DFT results

Q: What does r2SCAN+rVV10 give for an unsupported (110) thin film of fluorite-structured CeO2 (Fm-3m) with 8 cation layers (with 2 adsorbed HCl per face in a 42 Å² surface unit cell) (remark: not checked against measurements)?
A: The surface stress component parallel to the 5.43 Å lattice vector (positive = tensile) is -1.18 N/m, the surface stress perpendicular to the 5.43 Å cell edge (tensile positive) is 0.70 N/m and the abs. shear surface stress (along the 5.43 Å cell axis) is 0.03 N/m.